Simulation summary

PBEsol run on K₄PtPd (space group R3̄m) finished: length of lattice vector a = 5.350 Å, c lattice constant = 26.21 Å, mass density = 3.510 g/cm3, average nearest-neighbor distance = 3.249 Å
r2SCAN run on LiInO₂ (space group R3̄m) finished: ΔEf = -1.86 eV atom⁻¹
SevenNet-l3i5 (machine-learned potential) run on CsCl-type TiCo finished: volume per atom = 13.2 Å^3/atom
rev-vdW-DF2 run on Sn2Ge2SeTe3 (space group Pm), -0.75% uniaxial strain along [100] finished: longest Se bond length in the first coordination shell = 2.838 Å, mean transverse normal strain = 0.234 %